Simulation summary

Task: estimate the transition-state theory on optB88-vdW//r2SCAN+rVV10 (no better than guessing on published processes) result for the initial uptake of tetrakis(dimethylamido)zirconium with no inhibitor on RuO2/Ru(0001) with a disordered oxide layer carrying 3.8 OH per nm² (model native Ru oxide) vs a-SiO2 (4.1 OH nm⁻²) (precursor partial pressure 10 Pa) (remark: r2SCAN+rVV10 missed its lab check on sticking probabilities; first steps on ideal surfaces, not a film's selectivity; one patch of a glass that a learned potential made; the slab has a lower form; this approach missed its lab check on selectivity; uptake on SiO2 may be too high; uptake on oxidised Ru may be too high).
Answer: log10 of the uptake rate on oxidised Ru over that on SiO2 (150 °C) 0.0, log10 of the uptake rate on oxidised Ru over that on SiO2 (250 °C) 0.0 and log10 of the uptake rate on oxidised Ru over that on SiO2 (350 °C) 0.0